formula; symmetry; case; theory; E_form [eV per atom]
MoWB₄; R3m; m/n superlattice, m = 1, n = 1; SevenNet-l3i5 (machine-learned potential); -0.41